[rSCAN] YNbO4 (100) in P2_1, 5.1 Å film: conduction band minimum below the vacuum level = 4.00 eV
[PBE] TiTaC2 (10-10) in R-3m, 5.4 Å film: density of states within about 0.2 eV of the Fermi energy = 0.626 states/eV per atom
[PBEsol] CoNiSi4 in Pmmn, antimony atom occupying a silicon lattice site (SbSi) (10-fold site), 1 in 16: density of states within about 0.4 eV of the Fermi energy = 0.185 states/eV per atom
[PBE] FeCoNi (100) in I4mm, 3.7 Å film: mean distance to the closest neighbouring atom = 2.352 angstrom, slab thickness between the outermost nuclei = 2.385 angstrom, minimum interatomic distance = 2.219 angstrom
[r2SCAN] Ti2W2Cu in Cm, neutral W vacancy (site 2 of 2), 25-atom cell, from the pure elements (remark: doubtful: it includes the strain energy of another functional's geometry): E_form = 1.87 eV
[HSE06] K2AgP in Cmcm: calculated electronic band gap = 1.85 eV
[GLLB-SC] CdI2-type HfS2, two-dimensional (2D) nanosheet, 1 layer: direction-averaged hole mass mh (harmonic mean) = 0.299 m_0
[LDA] MoTe4Br in P-1, two-dimensional (2D) nanosheet, 2 layers: ionisation energy = 5.06 eV
[PBEsol] CdHgS2 (11-20) in P3m1, 8.3 Å film: surface energy = 0.29 J/m2
[r2SCAN] Al4PSbAs2 in I-4: unit-cell edge length a = 5.751 angstrom, c-axis length = 11.48 angstrom
[PBE] CoCuSn2 (10-10) in P-3m1, 10.3 Å film (remark: doubtful: it includes the strain energy of another functional's geometry): surface energy = 1.01 J/m2
[PBE] CrP (11-20) in P6_3/mmc, 4.5 Å film (remark: doubtful): workfunction = 4.45 eV